* Mo(110) (clean surface), surface Mo atom (bonded to 10 Mo, and to O of the adsorbate; 0.1 Å above the adsorbate-free surface's top heavy atom; one of 3 alike) beside intact adsorbed Si(OEt)4, areal coverage of 0.89 per square nanometer: RPBE ΔSCF on r²SCAN+rVV10 geometries (remark: its lab check passed, but had no case like this; partly dissociated, with a bond stretched by over 18%) Mo 3d5/2 BE (vs. EF, one-point calibration to experiment) 227.84 eV, Mo 3d5/2 core-level shift with respect to the substrate line -0.06 eV